First-principles data

Compound	Space group	System	Functional	Result
AgZnAl2	R-3m	(10-11) surface, ending in Al over Ag and, on the other side, ending in Zn over Al	r²SCAN	average surface formation energy 0.88 J/m2; mean direction-averaged surface stress (tensile positive) 1.4 N/m
T′-PdLa₂O₄	I4/mmm	(1 0 3)-oriented surface, O-terminated, with O and La beneath and, on the other side, O-terminated, with La beneath	r²SCAN	average surface formation energy 1.10 J/m2; mean direction-averaged surface stress (tensile positive) 1.3 N/m
Ti6In2N	P4/mmm	(100) surface, ending in Ti2In2 over Ti4N and, on the other side, ending in Ti4N over Ti2In2	r²SCAN	average surface formation energy 1.74 J/m2; mean direction-averaged surface stress (tensile positive) 1.9 N/m
YPd3S4	Pm-3n	(110) surface, ending in half a plane of Pd over PdS2 and, on the other side, ending in half a plane of Pd over YS2	r²SCAN	average surface formation energy 0.89 J/m2; mean direction-averaged surface stress (tensile positive) 1.1 N/m
orthorhombic Ni₃Sb	-	(0 1 0)-oriented surface, terminated by 2 Ni, with NiSb beneath and, on the other side, NiSb-terminated, with 2 Ni beneath	r²SCAN	average surface formation energy 1.65 J/m2; mean direction-averaged surface stress (tensile positive) 1.7 N/m
PtBaGe₃	I4mm	(1 0 1)-oriented surface, terminated by a half layer of Ba, with Ge and Pt beneath and, on the other side, terminated by a half layer of Ba, with Ge and Ge beneath	r²SCAN	average surface formation energy 0.86 J/m2; mean direction-averaged surface stress (tensile positive) 1.7 N/m
Bi₂TiZr₆	P6̄2m	(0001)-oriented surface, Zr₃Bi₂-terminated, with Zr₃Ti beneath and, on the other side, Zr₃Ti-terminated, with Zr₃Bi₂ beneath	r²SCAN	average surface formation energy 1.71 J/m2; mean direction-averaged surface stress (tensile positive) 1.2 N/m
YPdPt2	P4/mmm	(100) surface, ending in YPt over PdPt and, on the other side, ending in PdPt over YPt	r²SCAN	average surface formation energy 1.79 J/m2; mean direction-averaged surface stress (tensile positive) 1.9 N/m
AlCuTeS	I2₁2₁2₁	(1 1 0)-oriented surface, CuAlS₂-terminated, with CuAlTe₂ beneath and, on the other side, CuAlTe₂-terminated, with CuAlS₂ beneath	r²SCAN	average surface formation energy 0.39 J/m2; position of filled surface states above the valence band edge 0.27 eV; mean direction-averaged surface stress (tensile positive) 0.2 N/m
CdHgS₂	Pna2₁	(1 1 0)-oriented surface, CdS-terminated, with CdS beneath and, on the other side, CdS-terminated, with HgS beneath	r²SCAN+rVV10	average surface formation energy 0.47 J/m2; mean direction-averaged surface stress (tensile positive) 0.1 N/m
Cu₂MgY	P6₃/mmc	(0001)-oriented surface, Y-terminated, with Cu beneath and, on the other side, Cu-terminated, with Mg beneath	r²SCAN	average surface formation energy 1.23 J/m2; mean direction-averaged surface stress (tensile positive) 1.4 N/m
GaMg₂CuS₄	I4̄2m	(1 1 0)-oriented surface, CuGaS₂-terminated, with Mg₂S₂ beneath and, on the other side, Mg₂S₂-terminated, with CuGaS₂ beneath	r²SCAN	average surface formation energy 0.61 J/m2; mean direction-averaged surface stress (tensile positive) 0.2 N/m
Mo₂C	P3̄1m	(101̄0)-oriented surface, Mo₂C-terminated, with Mo₂C beneath	r²SCAN	average surface formation energy 3.15 J/m2; mean direction-averaged surface stress (tensile positive) 1.4 N/m
Sc₃C	R3̄m	(101̄1)-oriented surface, Sc-terminated, with Sc and C beneath and, on the other side, Sc-terminated, with C beneath	r²SCAN	average surface formation energy 1.42 J/m2; mean direction-averaged surface stress (tensile positive) 0.9 N/m
Sn₂RhLa	Cmcm	(0 0 1)-oriented surface, LaSn₂-terminated, with Sn beneath and, on the other side, Sn-terminated, with LaRh₂ beneath	r²SCAN	average surface formation energy 1.17 J/m2; mean direction-averaged surface stress (tensile positive) 1.2 N/m
ScZn12	I4/mmm	(100) surface, ending in ScZn4 over Zn and, on the other side, ending in Zn over Zn and 4 Zn	r²SCAN	average surface formation energy 1.12 J/m2; mean direction-averaged surface stress (tensile positive) 2.2 N/m